PET-OMat-S (machine-learned potential) run on (100)-oriented NpAsS surface (P4/nmm, no. 129), 5.7 Å film finished: surface energy per unit area = 1.10 J/m2